DFT results

CuCdGaS3 (Cm) by r2SCAN's bands fitted to HSE06's (with spin-orbit coupling) => HSE06+SOC band gap of the bands used 1.41 eV
chalcopyrite ZnSiAs2 (I-42d) by r2SCAN's bands fitted to HSE06's (with spin-orbit coupling) => HSE06+SOC band gap of the bands used 1.72 eV
tetragonal AgCd2AlS4 (I-42m) by r2SCAN's bands fitted to HSE06's (with spin-orbit coupling) => HSE06+SOC band gap of the bands used 2.47 eV
Cu2MgSiTe4 (I-42m) by r2SCAN's bands fitted to HSE06's (with spin-orbit coupling) => HSE06+SOC band gap of the bands used 1.36 eV